ωB97M-V/SMD//B3LYP-D4 run on Si–N bond cleavage in SiF3-NHSi(CH3)3 (a cluster model of SiCN) by HF2⁻ in aqueous solution, 3 additional explicit water molecules, 1 M etchant, associative mechanism (remark: this method missed its lab check; ωB97M-V's Si-N barriers are far below those from measured etch rates) finished: Gibbs energy barrier at 25 °C (largest rise from the reactants or any minimum reached first) = 32.4 kJ/mol, log10 of the Eyring rate per bond in s⁻¹ (25 °C, 1 mol/L of etchant) = 7.1